Simulation summary

When ZrNbSe4 in C2/m is calculated with r2SCAN+rVV10, the nearest neighbours (Nb–Se) is 2.61 Å and the nearest neighbours (Zr–Se) is 2.67 Å. We ran DFT-r2SCAN on the La_Hf–F_i center in monoclinic HfO2 (remark: the host may rearrange around La_Hf–F_i(0)) and found that its metastable transition level above valence band (0/-1) is 1.34 eV. When the point defect Mg_La in rhombohedral perovskite LaAlO3 is calculated with r2SCAN with HSE06 band edges, the zero phonon line (electron capture at charge 0) is 4.51 eV, the relaxation energy (electron capture at charge 0) is 0.93 eV, the mean phonon energy (electron capture at charge 0) is 63 meV, the lower bound on the Huang Rhys factor (electron capture at charge 0) is 14.7, the classical barrier to nonradiative capture (electron capture at charge 0) is 3.46 eV and the emission peak if radiative (electron capture at charge 0) is 3.59 eV. We ran r2SCAN+rVV10 on a self-trapped electron in HgCd3Te4 in P-43m (remark: no self-trapped carrier was found) and found that its trapping energy is 0.00 eV. We ran r2SCAN with HSE06 band edges on Ba on K's site in KNaS in Pnma (remark: further charges may be stable) and found that its transition level above valence band (+1/0) is 3.54 eV and its transition level below conduction band (+1/0) is 0.07 eV. When orthorhombic Y3MoO7 in C2221 is calculated with r2SCAN+U, the nearest neighbours (Mo–O) is 1.92 Å and the nearest neighbours (Y–O) is 2.20 Å. We ran DD-RSH-CAM on the point defect H_i in wolframite-type ScNbO4 (remark: further charges may be stable) and found that its transition level above valence band (+1/0) is 4.91 eV and its transition level below conduction band (+1/0) is 1.39 eV. We ran r2SCAN+U on a (110)-oriented surface of orthorhombic MnSiO3 in Pbcn (top layer O, then Mn) and found that its filled surface states above valence top is 0.21 eV and its tensile surface stress averaged over directions is 2.0 N/m.